{"compound": "short-circuited Pt(111)/Hf0.5Zr0.5O2(111)/Pt(111) capacitor with the film in the ferroelectric Pca2_1 phase", "system": "6 cation planes thick, ordered alloy, fcc Pt strained to fit the film, abrupt single-domain model, polarization counted from cubic fluorite, with 1/2 O added for each outermost cation at its top interface, polarized away from the top interface", "method": "RPBE on r2SCAN+rVV10 geometries", "remark": "not checked against measurements; an electrode reconstructed; an electrode reconstructed in the reference capacitor; includes any change in the interface's reconstruction", "relative formation energy ΔEf (stoichiometric interface as zero, O2 reservoir at 0 K, uncorrected) [eV per O added]": -0.30}
{"compound": "wurtzite Al0.67Sc0.33N(0001) capacitor with short-circuited Pt(111) electrodes", "system": "8 cation planes thick, ordered alloy with zigzag chains of the rarer cation, fcc Pt strained to fit the film, single domain, with 1/3 O added for each outermost cation at its top interface, polarized away from the top interface", "method": "spin-polarized r2SCAN+rVV10 on geometries relaxed without spin", "remark": "not checked against measurements; an interface reacted; includes any change in the interface's reconstruction", "relative formation energy ΔEf (stoichiometric interface as zero, O2 reservoir at 0 K, uncorrected) [eV per O added]": -2.97}
{"compound": "polar o-phase (Pca21) Hf0.5Zr0.5O2 (001) layer between two grounded Si-terminated CoSi2 (001) contacts", "system": "8 cation planes thick, ordered alloy, fluorite-type CoSi2 strained to fit the film, abrupt single-domain model, polarization counted from cubic fluorite, with 1/2 O added for each outermost cation at its top interface, polarized toward the top interface", "method": "RPBE on r2SCAN+rVV10 geometries", "remark": "not checked against measurements; the electrode is strained by up to 5.1%; includes any change in the interface's reconstruction", "relative formation energy ΔEf (stoichiometric interface as zero, O2 reservoir at 0 K, uncorrected) [eV per O added]": -3.25}
{"compound": "zero-bias junction of FE Hf0.5Zr0.5O2(001) (Pca2_1) with N-terminated TiN(111) on both sides", "system": "8 cation planes thick, ordered alloy, rock-salt TiN strained to fit the film, abrupt single-domain model, polarization counted from cubic fluorite, with 1 O added for each outermost cation at its top interface, polarized toward the top interface", "method": "r2SCAN+rVV10", "remark": "not checked against measurements; an electrode reconstructed; an electrode reconstructed in the reference capacitor; includes any change in the interface's reconstruction", "relative formation energy ΔEf (stoichiometric interface as zero, O2 reservoir at 0 K, uncorrected) [eV per O added]": -2.80}
{"compound": "zero-bias junction of FE Hf0.5Zr0.5O2(001) (Pca2_1) with O-terminated RuO2(100) on both sides", "system": "8 cation planes thick, ordered alloy, rutile RuO2 strained to fit the film, abrupt single-domain model, polarization counted from cubic fluorite, with 1/2 O added for each outermost cation at its top interface, polarized toward the top interface", "method": "RPBE on r2SCAN+rVV10 geometries", "remark": "not checked against measurements; the reference film became distorted at an interface; includes any change in the interface's reconstruction", "relative formation energy ΔEf (stoichiometric interface as zero, O2 reservoir at 0 K, uncorrected) [eV per O added]": 0.01}